Calculated properties

(0001) face of hexagonal-phase La2O3 after hydroxylation, with OH at an areal density of 10.0 nm⁻², Zn atom (in C2H5Zn; bonded to C, and to 3 O of the surface) of the adsorbed product of the step O-H* + ZnEt2 → O-ZnEt* + C2H6, coverage 0.83 per nm² / HSE06 ΔSCF on r2SCAN+rVV10 geometries (remark: not checked against measurements; one of several forms of this termination; the surface is metastable, as it has a lower form; the product may have lower forms; a little less sure, as it converged slowly) / Zn 2p3/2 binding energy shift with respect to the Zn atom bonded to 2 C in ZnEt2 vapour: -3.43 eV
bare wurtzite ZnO(10-10), surface Zn atom (bonded to 3 O, and to F of the adsorbate; 1.0 Å below the adsorbate-free surface's top heavy atom; Zn-O 1.92 to 1.97 Å, Zn-adsorbate F 1.97 Å) beside the adsorbed product of the step WF5* → WF4* + F* (earlier: WF6 dissociates at its bond to F), coverage 0.75 per nm² / HSE06 ΔSCF on r2SCAN+rVV10 geometries (remark: its lab check passed, but had no case like this; the product may have lower forms) / Zn 2p3/2 CLS relative to the substrate component: 0.90 eV